Simulation summary

| compound | space group | case | theory | remark | result |
|---|---|---|---|---|---|
| InGaZnO₄ with an amorphous structure | - | O atom (bonded to 2 In and 1 Ga; 3.16 Å from the defect) at an O vacancy (charge +2; the missing O was bonded to 2 In, 1 Ga and 1 Zn; nearest metals In at 2.3 Å, In at 2.3 Å, Zn at 2.5 Å, Ga at 2.9 Å and Ga at 3.2 Å) | HSE06 on r2SCAN geometries | such values missed their lab check; a learned potential made the glass | ¹⁷O quadrupolar coupling constant C_Q 5.41 MHz |
| ZrO₂ (polar orthorhombic, No. 29) doped with Ba and Nb on 3.12% and 6.25% of the cation sites respectively | - | stress-free, one quasi-random Zr29Nb2BaO64 cell, single domain, axis 1 the long one and 3 along the polarization as counted from fluorite | GGA-PBEsol | not checked against measurements | d33 piezoelectric coefficient -2.9 pm/V; d31 piezoelectric coefficient -4.0 pm/V; d32 piezoelectric coefficient -3.0 pm/V; d15 piezoelectric coefficient -3.0 pm/V; d24 piezoelectric coefficient 12.0 pm/V; d33,f with in-plane substrate clamping, along c -5.14 pm/V |
| intermediate in the aqueous cleavage of the Sn-O bond of Sn(OH)3-OGa(OH)2(H2O) (a cluster model of an oxide of In, Ga, Zn or Sn, such as IGZO or ITO) by HF | - | 3 further explicit waters, etchant at 1 mol/L, a path on which the metal first binds the new group; at this point: with the bond whole and a new group other than water on the metal | ωB97M-V/SMD//B3LYP-D4 | - | bond order (Wiberg) of the Sn–O linkage to the departing fragment 0.36; IAO partial charge of the central Sn 2.00 e; charge of the departing O atom in the intrinsic atomic orbital basis -0.84 e; Sn-F WBO (newly formed bond) 0.46 |
| amorphous Ga-Zn oxide (Ga:Zn = 1:2) | - | Zn atom (bonded to 4 O; 3.49 Å from the defect) at an O vacancy (charge 0; the missing O was bonded to 2 Ga and 1 Zn; nearest metals Ga at 1.6 Å, Ga at 1.6 Å, Zn at 2.9 Å, Zn at 3.4 Å and Zn at 3.4 Å) | r²SCAN | not checked against measurements; a learned potential made the glass; includes a lasting rearrangement of the glass; with the core hole its sign may differ | ΔEB(Zn 1s, initial state) with respect to the pristine-film Zn average 0.10 eV; initial-state zinc 1s core-electron binding energy minus that of the same atom without the defect -0.20 eV |
| α-quartz GeO₂ | P3₁21 | Siᵢ center | r²SCAN | this charge state isn't settled | Bader charge of the Si atom in charge state 0 3.03 e |
| amorphous Ga2O3 | - | O atom (bonded to 3 Ga at 1.85 to 1.94 Å), defect-free, quenched sample 3 | LAK on r2SCAN geometries | such values missed their lab check; a learned potential made the glass | ¹⁷O quadrupolar coupling constant C_Q 4.48 MHz |
| the reaction CH3CH2CHCH2* → CH3CHCHCH2* + H* on Mo(110) | - | - | rev-vdW-DF2 | this method missed its lab check | forward activation barrier from the adsorbed reactant 0.37 eV; transition-state energy referenced to the vapour-phase reactant -1.52 eV |
| gas-phase dissociative electron attachment e⁻ + ReO2(NMe2) → ReO(NMe2)⁻ + O | - | - | CCSD(T)//ωB97X-D3(BJ) | not checked against measurements; some of this molecule's thresholds have a large triples correction | thermochemical threshold at 0 K 6.03 eV |
| amorphous HfO₂ with 6.7 OH/nm² | - | reaction O-[C4H12NSi]* + HfCp2Me2 → O-Hf(C5H5)2Me* + [C4H12NSi]Me (HfCp2Me2 = bis(cyclopentadienyl)dimethylhafnium) at a full inhibitor layer of bis(dimethylamino)dimethylsilane (bound by SiMe2(NMe2)2 + H* → SiC4H12N* + C2H7N; 1.7 per nm²), 1.19 nm² cell | r2SCAN+rVV10 | not checked against measurements; one patch of a glass that a learned potential made | ΔEr for forming the adsorbed products from the non-interacting reactants -0.84 eV; energy of the separated products relative to the separated reactants 0.25 eV |
| gaseous ZrEt | - | name: ethylzirconium | B2GP-PLYP-D3(BJ)//ωB97X-D3(BJ) | a ground state's spin is unsure | Eel(quartet) − Eel(doublet) 0.12 eV |
| H-transfer step from adsorbed CH₃NHCH₂CH to the Ni(111) surface, CH₃NHCH₂CH* → CH₃NHCH₂C* + H* | - | - | harmonic transition-state theory on r2SCAN+rVV10//rev-vdW-DF2 | the same calculation in rev-vdW-DF2 missed its lab check on barriers | log10(kf/s⁻¹) at 200 °C 8.8; log10(kf/s⁻¹) at 300 °C 9.6; log10(kf/s⁻¹) at 400 °C 10.2; log10(k_rev/s⁻¹) at 300 °C, per site at unit coverages 8.3 |
| CH₃NC(CH₂)NCH₂* → CH₃NC(CH₂)N* + CH₂* on Si-terminated NiSi₂(111) | - | - | rev-vdW-DF2 | this method missed its lab check | forward activation barrier from the adsorbed reactant 1.03 eV |